DFT results

We ran r2SCAN on orthorhombic YScS₃ (Pnma) (at a temperature of 600 K) and found that its κ_L along a in a single 100 nm grain is 0.76 W m⁻¹ K⁻¹, its grain-interior phonon thermal conductivity parallel to b at 100 nm grain size is 1.9 W m⁻¹ K⁻¹ and its intragrain lattice thermal conductivity along c for a grain size of 100 nm is 0.98 W m⁻¹ K⁻¹.